{"formula": "Cl substituting for Ni at the (110) twin boundary in MnP-type NiSi", "case": "1.47 solute atoms per nm²", "xc": "RPBE", "remark": "not checked against measurements", "segregation energy from the same sort of site in bulk NiSi (negative if bound) (most stable site) [eV]": -1.16}